Simulation summary

Si (Fd-3m) (in biaxial tension in (111), equal strains in the plane, free along its normal) was studied in GGA-PBEsol, where its mean in-plane true stress σ∥ (biaxial ε = 0.8%) equals 1.68 GPa, its mean in-plane true stress σ∥ (biaxial ε = 2%) equals 4.05 GPa, its mean in-plane true stress σ∥ (biaxial ε = 4%) equals 7.54 GPa, its mean in-plane true stress σ∥ (biaxial ε = 6%) equals 10.5 GPa, its mean in-plane true stress σ∥ (biaxial ε = 8%) equals 12.8 GPa and its mean in-plane true stress σ∥ (biaxial ε = 10%) equals 14.6 GPa.